Calculated properties

At the r2SCAN meta-GGA level, Sc2CuAu2ZnAl2 (space group P-4m2) shows an absorptive part of the interband relative permittivity at 0.5 eV of 15, an absorptive part of the interband relative permittivity at 0.75 eV of 24, an absorptive part of the interband relative permittivity at 1 eV of 25, an absorptive part of the interband relative permittivity at 1.25 eV of 28, an absorptive part of the interband relative permittivity at 1.5 eV of 32 and an absorptive part of the interband relative permittivity at 2 eV of 19.